First-principles data

tetragonal MgS in P4₂/mnm by HSE12 => calculated smallest direct gap 4.844 eV
orthorhombic Ca₂Pb in Pnma, (100) surface plane, 14.7 Å thick film by hybrid DFT (HSE06) => calculated band gap 0.52 eV; vs measured: bulk Ca2Pb (Pnma): band gap 0.45 eV (approximate)
Hf₂Zr₃S₇Se₃, Sn_Hf center (next to 2 S and 4 Se) in a sheet, on 1 of 4 sublattice sites by hybrid DFT (HSE06) => lattice constant a 3.707 Å, lattice constant b 32.14 Å, height between the outermost atoms 3.234 Å, mean distance from the doped site to its 6 nearest neighbours 2.656 Å, change in area per atom 0.451 %
hexagonal Sc₈Te in P6̄2m, (101̄0) surface plane, 21.7 Å thick film by hybrid DFT (HSE06) (remark: doubtful: it includes the strain energy of another functional's geometry) => surface energy 1.41 J/m²